## ZrSiO4 (space group I41/amd), (110) surface, 7.0 Å film
r2SCAN results
surface energy γ: 1.42 J/m^2

## AlAsScV(100) (space group Pmn2₁), d_slab = 7.5 Å
PBEsol results
nearest-neighbor distance averaged over all atoms: 2.540 Å
vertical distance between the film's topmost and bottommost nuclei: 6.126 Å
shortest interatomic distance: 2.423 Å

## Si₄TiZr (space group Amm2)
PBE results
electronic density of states near the Fermi level (within about 0.2 eV): 0.230 states/eV per atom

## PbSiGe2 (space group R3m), (11-20) surface, 8.3 Å film
PBE+rVV10L results
remark: doubtful: it includes the strain energy of another functional's geometry
surface energy γ: 0.70 J/m^2